DFT results

According to DFT-PBEsol, the (001) surface of cubic hafnium dodecaboride (Fm3̄m) (7.3-Å-thick slab) has a vacuum work function of 5.44 eV.
At the WC level, the (112̄0) surface of rhombohedral ordered CdS₀.₅Te₀.₅ (R3m) (4.4-Å-thick slab) shows an ionisation energy of 5.67 eV.
At the N12 level, a magnesium dopant on a silver site (next to 10 Ag and 2 Sn) in rhombohedral SnAg₅ (R32) (1/20 substitution) shows a D(E) averaged from about 0.4 eV below to about 0.4 eV above E_F of 0.271 states/eV per atom.
At the rev-vdW-DF2 level, the (112̄0) surface of rhombohedral Ga₂In₂N₃As (R3m) (5.3-Å-thick slab) (remark: doubtful: it includes the strain energy of another functional's geometry) shows a γ_surf of 1.02 J/m^2.